Q: What does RPBE//r²SCAN+rVV10 give for the etch step *Al + *NH2 + HCl(g) + H2O(g) → *Al-Cl + H2O(g) + NH3(g) (HCl turning NH2 into NH3, with H2O as the proton's relay) on AlN(101̄0) with each topmost Al capped by one NH₂ and each topmost N by one H (computational cell spanning 0.93 nm² in the surface plane) (remark: not checked against measurements)?
A: The E_rxn (non-interacting products minus non-interacting reactants) is -0.87 eV, the energy of reaction for the most favourable site examined, with reactants and products at infinite separation is -0.97 eV, the final-state energy relative to the separated reactants (products still adsorbed) is -0.94 eV and the ΔE for desorbing both volatile reaction products is 0.07 eV.

Task: estimate the r²SCAN+rVV10//rev-vdW-DF2 result for SiH(ads) → H(ads) + Si(ads) on Ru(0001) at 11.8 nm⁻² F precoverage (1.02 nm² of surface per periodic cell) (remark: not checked against measurements; an adsorbed state may be short-lived).
Answer: reaction energy E_rxn, non-interacting separate adsorbates 0.59 eV

Task: estimate the HSE06-D3(BJ)//r²SCAN+rVV10 result for the reaction O-H* + O-SiH(NMe2)2* → (O)2SiH(NMe2)* + HNMe2 (later ligand exchange; following O-H* + SiH(NMe2)3 → O-SiH(NMe2)2* + HNMe2; the grafted Si is bonded to one O of the surface) on hydroxylated monoclinic HfO₂(001) surface bearing 7.6 bridging OH per nm² (calculated in a cell of 1.06 square nanometers) (remark: not checked against measurements).
Answer: energy of the separated products relative to the initial state 0.99 eV and best-site reaction energy to the separated products 0.09 eV

Task: estimate the RPBE//rev-vdW-DF2 result for the elementary step CH₃CH₂I* → C₂H₅* + I* on C₆H₆-covered Mo(110) with 1.7 preadsorbed C₆H₆ per nm² (1.75 nm² of surface per periodic cell) (remark: not checked against measurements).
Answer: reaction energy E_rxn, non-interacting separate adsorbates -1.62 eV

Task: estimate the r²SCAN+rVV10 result for the reaction AlMe2* → AlMe* + Me* (further dissociation; following AlMe3 → AlMe2* + Me*; the grafted Al is bonded to three O of the surface) on adsorbate-free α-Al₂O₃(0001) surface (cell cross-section 1.37 nm² parallel to the surface) (remark: not checked against measurements; other bonds change too).
Answer: reaction energy -0.35 eV

Q: What does optB88-vdW//rev-vdW-DF2 give for the reaction Ni(CH2CHCH2)(Cp)* → Ni(cyclo[CCHCHCHCH])(CH2CHCH2)* + H* on Al-terminated Ni2Al3(10-11) (remark: this method puts whole depositions too far uphill; an adsorbate's ring lies on the surface, and has nearly left its metal)?
A: The reaction energy E_rxn, non-interacting separate adsorbates is -2.61 eV.

Q: What does r²SCAN+rVV10 give for the reaction SnH3* + H* → SnH2* + H2(g) (elimination from an adsorbed fragment; the group's H leaves with the other site's H) at neighbouring atoms of two dimers in one row (Ge-SnH3 and Ge-H) on otherwise hydrogen-terminated Ge(001) 2x1 surface (cell cross-section 2.56 nm² parallel to the surface) (remark: not checked against measurements)?
A: The reaction energy including product desorption is 0.48 eV, the reaction energy to the adsorbed products, before desorption is 0.43 eV and the E_des of the gaseous product is 0.06 eV.

Task: estimate the r²SCAN+rVV10//rev-vdW-DF2 result for reaction of adsorbed Ir(acac)3 with adsorbed O to Ir(acac)2* + CH₃C(O)₂CHC(CH₃)O* on Ir(100) (acac: acetylacetonate) (remark: this method puts whole depositions too far uphill).
Answer: reaction energy E_rxn, non-interacting separate adsorbates -2.26 eV

Q: What does rev-vdW-DF2//r²SCAN+rVV10 give for the reaction Sn(NMe2)4 → Sn(NMe2)3* + NMe2* (dissociative adsorption) on bare (101̄0)-oriented wurtzite ZnO substrate (cell cross-section 1.34 nm² parallel to the surface) (remark: not checked against measurements; charge probably enters the slab's conduction band, so it's sensitive to the k-mesh and method)?
A: The reaction energy relative to the separated reactants is -2.59 eV.

Q: What does RPBE//rev-vdW-DF2 give for CH₃CH₂C(ads) → CH₃CHC(ads) + H(ads) on C54-TiSi₂(131) (Si/Ti termination, a < b < c) (remark: not checked against measurements)?
A: The reaction energy E_rxn, non-interacting separate adsorbates is 0.15 eV.

Task: estimate the RPBE//rev-vdW-DF2 result for the reaction H₂* + F* → HF* + H* on Rh(111) precovered with 11.9 F per nm² (1.01 nm² of surface per periodic cell) (remark: not checked against measurements; an adsorbed state may be short-lived).
Answer: reaction energy E_rxn, non-interacting separate adsorbates -1.91 eV

Q: What does RPBE//rev-vdW-DF2 give for the reaction Si3H8* + I* → SiH3SiH2SiH2* + HI* on Si-terminated Mo3Si(110) precovered with 5.9 I per nm² (1.35 nm² cell) (remark: not checked against measurements; it may split as it lands)?
A: The reaction energy E_rxn, non-interacting separate adsorbates is 0.62 eV.

Q: What does RPBE//rev-vdW-DF2 give for Al(N(CH₃)₂)Cp* → Al(N(CH₃)₂)* + Cp* on Al/Ru-terminated RuAl(110) (* = adsorbed) (remark: this method puts whole depositions too far uphill; an adsorbate's ring lies on the surface, and has nearly left its metal)?
A: The reaction energy E_rxn, non-interacting separate adsorbates is -0.73 eV.

Task: estimate the optB88-vdW//rev-vdW-DF2 result for the reaction Cu(Cp)* → Cu(cyclo[CCHCHCHCH])* + H* on Al/Cu-terminated η2-CuAl(001) (axes b < c < a) (remark: this method puts whole depositions too far uphill).
Answer: reaction energy E_rxn, non-interacting separate adsorbates 0.06 eV

Task: estimate the optB88-vdW//rev-vdW-DF2 result for the reaction Al(CH3CH(CH2)CH3)2Cl* → Al(CH3CH(CH2)CH3)2* + Cl* on Al/Cu-terminated θ-CuAl2(101) (remark: this method puts whole depositions too far uphill).
Answer: reaction energy E_rxn, non-interacting separate adsorbates 0.04 eV

Q: What does optB88-vdW//rev-vdW-DF2 give for CNH(ads) → CN(ads) + H(ads) on Al-terminated NiAl(100) (remark: not checked against measurements)?
A: The reaction energy E_rxn, non-interacting separate adsorbates is -0.03 eV.

Task: estimate the HSE06-D3(BJ)//r²SCAN+rVV10 result for the reaction SiH2Cl* → SiH2* + Cl* (decomposition of an adsorbed fragment; the group's Cl moves to a surface Si atom that is three or more bonds from its site, and its Si atom bonds to a surface Si atom that is two bonds from its site) at the two atoms of one dimer (Si-SiH2Cl and Si-Cl) on otherwise clean Si0.5Ge0.5(001)-2×1, strained to the lattice of Si (−2.0%) (2.36 nm² cell) (remark: not checked against measurements; a state with two lone dangling bonds may have a lower, spin-polarized form; one random arrangement of the alloy; the reference surface relaxed to a lower form).
Answer: reaction energy -0.45 eV

Task: estimate the rev-vdW-DF2//r²SCAN+rVV10 result for the etch step *TiCl2 + *O + HF(g) + H2O(g) → *TiCl2-F + *O-H + H2O(g), where F is shared with Ti (HF splitting its H-F bond over TiCl2 and O, with H2O as the proton's relay) on surface-chlorinated rutile-type TiO₂(110) with Cl areal densities of 2.6 nm⁻² (terminal) and 2.6 nm⁻² (bridging) (site containing one Ti center with initial ligands O (1.83, 1.84, 1.96, 2.01 Å) and Cl (2.47, 2.50 Å), 1.15 nm² slab cell) (remark: not checked against measurements; includes the strain of a crowded layer; other bonds change too; sensitive to the slab's thickness; the product isn't quite the equation's).
Answer: energy of the separated products relative to the separated reactants -0.45 eV, E(adsorbed products) − E(separated reactants) -1.23 eV and desorption energy (E_des) of the gas-phase product 0.78 eV

Q: What does ωB97M-V//r²SCAN+rVV10 give for the etch step (*N)3Si(NH2) + HF(g) + HF(g) → (*N)3SiF + HF(g) + NH3(g) (HF replacing NH2, with a second HF as the proton's relay) on amorphous Si3N4 with 4.3 NH2 and 4.3 NH per nm² (initial d(Si–N) = 1.73, 1.73, 1.79, 1.79 Å at one Si site, 1.16 nm² supercell) (remark: not checked against measurements; its edge-sharing tetrahedra may be unusually reactive; one patch of a glass that a learned potential made; one site of one small amorphous model; the surface is metastable, as it has a lower form)?
A: The energy of the separated products relative to the separated reactants is -1.03 eV, the E(adsorbed products) − E(separated reactants) is -1.94 eV and the energy change on desorption of both gaseous products is 0.91 eV.

Q: What does rev-vdW-DF2 give for the surface reaction SiF₂I₂_ads → SiF₂I_ads + I_ads on NiSi(010) terminated by both Ni and Si atoms (axis convention b < a < c) (remark: not checked against measurements)?
A: The reaction energy E_rxn, non-interacting separate adsorbates is -1.45 eV.

Task: estimate the rev-vdW-DF2//r²SCAN+rVV10 result for the reaction O-Ni(acac)* + H2O → O-Ni(OH)* + Hacac (co-reactant's ligand exchange; following O-H* + Ni(acac)2 → O-Ni(acac)* + Hacac; the grafted Ni is bonded to one O and one OH of the surface) on hydroxylated α-cristobalite SiO₂(101) with 4.9 single silanols per nm² (cell cross-section 1.63 nm² parallel to the surface) (remark: not checked against measurements; its electronic state is in doubt).
Answer: reaction energy excluding product desorption (separated reactants to adsorbed products) 0.27 eV and E_des of the gaseous product 1.13 eV

Q: What does HSE06-D3(BJ)//r²SCAN+rVV10 with a ωB97M-V cluster correction give for the etch step (*Si)(*SiH)2Si• + F2(g) → (*Si)(*SiH)2SiF + F(g) (the dangling bond taking F from F2) on hydrogen-terminated silicon (110) with one Si-H bond per top-layer atom (computational cell spanning 1.25 nm² in the surface plane) (remark: not checked against measurements; other bonds change too)?
A: The E_rxn (non-interacting products minus non-interacting reactants) is -4.32 eV, the final-state energy relative to the separated reactants (products still adsorbed) is -7.92 eV and the desorption energy of the gas-phase product is 3.60 eV.

Task: estimate the HSE06-D3(BJ)//r²SCAN+rVV10 result for the ligand transfer F* + SiCl3(CH3) → Cl* + SiFCl2(CH3), which hands Cl to a top Mg atom (originally bonded to 5 F) on (110) MgF₂ (simulation cell with a 1.58 nm² cross-section parallel to the surface) (remark: not checked against measurements; the ligand ends on another atom).
Answer: energy of the separated products relative to the separated reactants -0.19 eV and desorption energy (E_des) of the gas-phase product 0.55 eV

Task: estimate the r²SCAN+rVV10//rev-vdW-DF2 result for the reaction AlH2Br* → AlHBr* + H* on Al-terminated D023-ZrAl3(110) (remark: this method puts whole depositions too far uphill).
Answer: reaction energy E_rxn, non-interacting separate adsorbates 0.23 eV

Task: estimate the optB88-vdW//rev-vdW-DF2 result for acac(ads) + H₂O(ads) → Hacac(ads) + OH(ads) on Cu(111) (Hacac: acetylacetone (enol), acac: acetylacetonate) (remark: not checked against measurements).
Answer: reaction energy E_rxn, non-interacting separate adsorbates -0.07 eV

Task: estimate the r²SCAN+rVV10//rev-vdW-DF2 result for CH₃NC(ads) → CH₂NC(ads) + H(ads) on Ni-terminated δ-Ni₂Si(100) (axes b < a < c), Si-precovered at 15.3 nm⁻² (1.05 nm² of surface per periodic cell) (remark: not checked against measurements).
Answer: reaction energy E_rxn, non-interacting separate adsorbates 0.10 eV

Q: What does r²SCAN+rVV10 give for the reaction Si-O + H2 → Si-H + H-O of one molecule with one Si-O bond in a-SiOₓ (x = 1.75, Si₄₀O₇₀ model) (averaged over 3 representative bonds) (remark: this method missed its lab check on reaction energies; the glass is a bond-switching model)?
A: The net reaction energy E_rxn (reference: molecule in vacuum and empty glass matrix, negative values favorable) is 1.72 eV.

Q: What does rev-vdW-DF2 give for cyclo[C(CH₂O)CHCHCHCH](ads) + O(ads) → cyclo[C(CHO)CHCHCHCH](ads) + OH(ads) on Pt(111) (remark: not checked against measurements)?
A: The reaction energy E_rxn, non-interacting separate adsorbates is -0.46 eV.

Task: estimate the r²SCAN+rVV10//rev-vdW-DF2 result for the cleavage of SiH₂Cl₂* into SiH₂Cl* and Cl* on the (100) face of Co/Si-terminated CoSi predosed with 3.2 Me-amd per square nanometre (1.56 nm² cell, Me-amd: N,N'-dimethylacetamidinate) (remark: not checked against measurements; it may split as it lands; the layer rearranges into a lower form than its reference; the layer has a lower arrangement that the search missed; the slab's lower magnetic state isn't used).
Answer: reaction energy E_rxn, non-interacting separate adsorbates -1.06 eV

Task: estimate the optB88-vdW//rev-vdW-DF2 result for the reaction Si2H6* + F* → SiH3SiH2* + HF* on Si-terminated IrSi(011) (axes b < a < c) precovered with 5.1 F per nm² (1.57 nm² of surface per periodic cell) (remark: not checked against measurements; an adsorbed state may be short-lived; it may split as it lands; the surface itself rearranges; the layer rearranges into a higher form than its reference, and a lower one may exist; a bond is so stretched that an adsorbate may be little more than its pieces).
Answer: reaction energy E_rxn, non-interacting separate adsorbates -0.91 eV

Task: estimate the r²SCAN+rVV10//rev-vdW-DF2 result for the reaction W(CH3)* → W* + CH3* on Si-terminated tetragonal WSi2(112) precovered with 14.5 Si per nm² (1.24 nm² of surface per periodic cell) (remark: this method puts whole depositions too far uphill; the surface itself rearranges; an adsorbed state may be short-lived; the search may have missed a lower arrangement of the layer).
Answer: reaction energy E_rxn, non-interacting separate adsorbates -1.13 eV

Q: What does rev-vdW-DF2 on r²SCAN+rVV10 geometries give for the reaction W-O + HCl → W-Cl + H-O of one molecule with one W-O bond in a-WO₃ (attack at the W of one WO6 unit, 1.93 Å bond taken as typical, leaving O shared by 2 W with a bridging angle of 109°) (remark: the same calculation in r2SCAN+rVV10 missed its lab check on reaction energies; a learned potential made the glass; its cells are open ones, with large voids; the search is unsure in glasses with a metal; the attacked bond doesn't fully break)?
A: The net reaction energy E_rxn (reference: molecule in vacuum and empty glass matrix, negative values favorable) is 0.10 eV.